{"formula": "Co", "case": "(0001) film, about 10 Å thick, with Ir for the outermost Co", "xc": "HISS", "E_vac − EF [eV]": 5.6}
{"formula": "MgRhZn", "case": "(001) slab, roughly 14 angstroms thick, using the ordered phase's crystallographic axes, outermost magnesium atoms replaced by cadmium", "xc": "mBEEF", "E_vac − EF [eV]": 4.3}
{"formula": "(1 0 0) HfNb6Mo2 surface", "sg": "C2/m", "case": "slab thickness = 9.8 Å", "xc": "HSE06", "E_vac − EF [eV]": 3.8}
{"formula": "(0 0 1) La3PAs2 surface", "sg": "Immm", "case": "slab thickness = 12.9 Å", "xc": "WC", "E_vac − EF [eV]": 3.2}
{"formula": "(1 0 1) Y3Ge2 surface", "sg": "P4/mbm", "case": "slab thickness = 3.7 Å", "xc": "HSE06", "E_vac − EF [eV]": 3.0}
{"formula": "Nb2CSSe", "case": "neutral sulfur-site vacancy in a sheet, 35-atom host supercell", "xc": "r²SCAN+rVV10+SOC", "remark": "doubtful", "E_vac − EF [eV]": 5.2}
{"formula": "(1 1 0) LaCu2SnSb surface", "sg": "P4/nmm", "case": "slab thickness = 8.8 Å", "xc": "LDA", "remark": "doubtful: the cells may differ in a second way, such as a distortion that only some of them made, so their differences needn't come from the stated change", "E_vac − EF [eV]": 4.1}
{"formula": "IrB3", "sg": "P-6m2", "case": "(11-20) surface, 7.3 Å film", "xc": "PBEsol", "E_vac − EF [eV]": 5.5}
{"formula": "(0 1 0) Mg6InBi5 surface", "sg": "P-1", "case": "slab thickness = 6.5 Å", "xc": "vdW-DF-cx", "E_vac − EF [eV]": 3.8}
{"formula": "In2AlTe4", "sg": "I-42m", "case": "(101) surface, 17.0 Å film", "xc": "TM", "E_vac − EF [eV]": 4.7}
{"formula": "BaCuSn", "sg": "P4/nmm", "case": "(100) surface, 11.7 Å film", "xc": "r2SCAN", "E_vac − EF [eV]": 2.8}
{"formula": "Pt2Al", "case": "(100) slab, ≈11 Å thick, Pt → Pd substitution at the outermost Pt sites", "xc": "HSE06", "E_vac − EF [eV]": 4.4}
{"formula": "MnPtCuAl", "case": "(110) film, about 11 Å thick, with Ga for the outermost Al", "xc": "r2SCAN", "E_vac − EF [eV]": 4.6}
{"formula": "(0 0 1) LaSn surface", "sg": "Cmcm", "case": "slab thickness = 8.8 Å", "xc": "r2SCAN", "E_vac − EF [eV]": 3.0}
{"formula": "Y4Zn3Al", "sg": "R-3m", "case": "(10-10) surface, 4.3 Å film", "xc": "HSE06", "E_vac − EF [eV]": 3.2}
{"formula": "(0 0 1) V3Ru surface", "sg": "Cmcm", "case": "slab thickness = 4.2 Å", "xc": "r2SCAN", "E_vac − EF [eV]": 4.5}
{"formula": "AgAl3", "sg": "P4/nmm", "case": "(100) surface, 12.9 Å film", "xc": "r²SCAN+SOC", "E_vac − EF [eV]": 4.1}
{"formula": "(1 0 1) Ta3Mo2Fe surface", "sg": "P4/mmm", "case": "slab thickness = 9.0 Å", "xc": "LDA", "remark": "doubtful", "E_vac − EF [eV]": 3.5}
{"formula": "(1 1 0) CoPd3 surface", "sg": "P4/mmm", "case": "slab thickness = 5.7 Å", "xc": "HSE06", "E_vac − EF [eV]": 4.7}
{"formula": "Ca2Cu3Zn", "sg": "P63/mmc", "case": "(10-10) surface, 9.2 Å film", "xc": "PBEsol", "E_vac − EF [eV]": 2.7}
{"formula": "WMoAl2", "sg": "P4mm", "case": "(110) surface, 9.1 Å film", "xc": "PBEsol", "E_vac − EF [eV]": 4.6}
{"formula": "Ta2CrS6", "sg": "C2/m", "case": "atomically thin sheet, 1-layer", "xc": "PBEsol", "E_vac − EF [eV]": 5.4}
{"formula": "(1 0 0) SrLaSi4 surface", "sg": "I-4m2", "case": "slab thickness = 8.7 Å", "xc": "MS-PBEl", "E_vac − EF [eV]": 3.1}
{"formula": "(1 0 1) Cu2PSe4 surface", "sg": "I-42m", "case": "slab thickness = 14.5 Å", "xc": "MS-B86bl", "E_vac − EF [eV]": 5.3}